According to PET-MAD-S 1.6 (machine-learned potential), a neutral Mg vacancy (next to 10 Mg and 2 Zr) in Mg14ZrNi [P-6m2] (32-atom cell, from the pure elements) has a defect formation enthalpy ΔHf of 1.16 eV.
According to BEEF-vdW, Zn substituting for Ga (site 2 of 3) in Ga7AlAs8 [Fmm2] (1 in 14) (remark: doubtful: it includes the strain energy of another functional's geometry) has a substitutional energy of 0.60 eV.